Simulation summary

Within HSE06, monoclinic Ti<sub>3</sub>CaO<sub>7</sub> (space group P2<sub>1</sub>/m) is found to have a calculated smallest valence-to-conduction band separation at the same k-point of 4.49 eV. Within r²SCAN+rVV10, LiVO2(OH)2 (space group P1) is found to have a compression modulus of 37 GPa. monoclinic YCa<sub>2</sub>NaTe<sub>4</sub> (space group P2/m) was studied in r²SCAN+rVV10, where its compression modulus equals 41 GPa. Within r²SCAN, rhombohedral Al<sub>10</sub>NiNa<sub>2</sub>O<sub>17</sub> (space group R3m) is found to have an E<sub>f</sub> of -3.02 eV per atom. Within PBEsol, triclinic Ti<sub>9</sub>Bi<sub>4</sub>O<sub>18</sub> (space group P-1) is found to have a magnetic moment per atom of 0.00 Bohr magnetons per atom. Within r²SCAN, the (010) surface of AlZr3Ge2Te3 (space group Pmmn) (remark: on (010), with the saddle 0.04 eV below the gas) is found to have a dissociative adsorption barrier of gas-phase H<sub>2</sub> (r2SCAN) of 0 eV. Within the study of doping limits (r²SCAN, against HSE06's band edges), Li4CdGe2TeSe6 (space group Cc) is found to have a p-type pinning level E<sub>pin</sub> − E<sub>VBM</sub> of 0.97 eV, an n-type doping limit below the conduction band minimum of 0.99 eV and a lower of the n-type and p-type doping limits of 0.97 eV. Within r²SCAN, cubic Ni<sub>48</sub>Si<sub>16</sub>C (space group Fm-3m) (ISPIN = 1) is found to have an E<sub>f</sub> of -0.40 eV per atom. Within r²SCAN+rVV10, tetragonal cadmium tin arsenide (space group P-4m2) (face: (0 0 1)) is found to have a {001} Wulff area fraction of 16 %. Within r²SCAN, orthorhombic ZrSm<sub>2</sub>S<sub>5</sub> (space group Pnma) (remark: 4f moments left out) is found to have a magnetic moment per atom of 0.00 Bohr magnetons per atom. cubic Ti<sub>3</sub>Zn<sub>2</sub>Se<sub>2</sub>S<sub>6</sub> (space group P4<sub>3</sub>32) was studied in r²SCAN+rVV10, where its E<sub>f</sub> equals -1.19 eV per atom. monoclinic Cu<sub>5</sub>KS<sub>3</sub> (space group C2/c) was studied in r²SCAN, where its magnetic moment per atom equals 0.00 Bohr magnetons per atom. Within r²SCAN, tetragonal W<sub>12</sub>Nb<sub>4</sub>Ta<sub>10</sub>CsS<sub>4</sub> (space group P4/mmm) is found to have an E<sub>f</sub> of -0.38 eV per atom. Within r²SCAN, tetragonal In<sub>16</sub>PtSb<sub>15</sub> (space group I-4m2) is found to have a volume of 34.7 Å3/atom. Within r²SCAN, orthorhombic V<sub>2</sub>Bi<sub>24</sub>O<sub>41</sub> (space group P222) is found to have a modulus of rigidity (G) of 28 GPa and an E of 73 GPa. CsYCu2OI4 (space group C2/m) was studied in r²SCAN, where its E<sub>f</sub> equals -1.49 eV per atom.